Simulation summary

TiVO4 (I-4m2), (100) surface, 5.6 Å film / PBE / net spin moment 0.13 μB per atom
Cd3SSe2 (Cmc2_1, No. 36) / MACE-MPA-0 (machine-learned potential) / average volume per atom 28.9 Å3/atom
LiBSTe (Pmm2, No. 25), neutral B_Li defect, periodic cell with 32 atoms / PBEsol / maximum host-atom displacement 0.747 Å
Pb4Se3Te (C2/m, No. 12), (100) slab, thickness t = 7.1 Å / revPBE / valence band maximum below the vacuum level 4.90 eV
face-centered cubic Ag, (110) slab, thickness t = 5.7 Å / revPBE+D3(BJ) (remark: doubtful: it includes the strain energy of another functional's geometry) / γ_surf 1.94 J/m2; vs experiment: Ag (Fm-3m): mean surface energy 1.1 J/m² (at the melting point)
Hf3TaSi8 (C222, No. 21) / r2SCAN / N(E) within ~0.4 eV of EF 0.225 states/eV per atom
Al3GaP2Br2, 2D sheet / SevenNet-l3i5 (machine-learned potential) (remark: doubtful: the cell and its end members may not have kept one structure) / mixing energy relative to isostructural Al2PBr and Ga2PBr sheets -27.91 meV per atom
La2CdSi (Amm2, No. 38) / PBE / average volume per atom 28.9 Å3/atom
HfGeSi4N8 (I-4, No. 82) / GFN1-xTB (tight binding) (remark: doubtful: the cell is unstable against strain in DFT) / isotropic shear modulus μ (Hill approximation) 60.84 GPa / E_Hill 163.3 GPa / Hill-averaged Poisson ratio 0.342 / longitudinal acoustic velocity (polycrystalline average) 7.126 km s⁻¹ / speed of sound (shear waves, polycrystal) 3.492 km s⁻¹ / Debye temperature (elastic) 520.3 K
PbCdSSe (P63mc), (10-10) surface, 7.1 Å film / HSE06@PBE / calculated minimum direct band gap 2.323 eV
Y2Al3SnSi (Cm), In substituting for Sn, 1 in 4 / PBEsol / ΔE_sub 0.41 eV
CdHg2Zn5S8 (Pm, No. 6) / LDA / directionally averaged hole effective mass (harmonic mean) 0.321 mₑ / mixing enthalpy with respect to Pm Hg3Zn5S8 and Pm Cd3Zn5S8 0.126 meV per atom
Ga5AsSb4 (Imm2), (100) surface, 6.5 Å film / WC / CBM depth below vacuum 4.44 eV
SrMgO2 (Pnma, No. 62) / PBE / formation energy from the elements -2.61 eV atom⁻¹
Sn4GeS3Te2 (R3m) / PBEsol / wavenumber of the lowest-lying optical phonon at the Brillouin zone centre (negative if imaginary) 34.22 cm^-1
Ga3AlP2As2 (Cm, No. 8), (010) slab, thickness t = 8.0 Å / PBE / mean NN distance 2.387 Å / z_max − z_min of the slab's atomic positions 6.671 Å / smallest interatomic separation 2.350 Å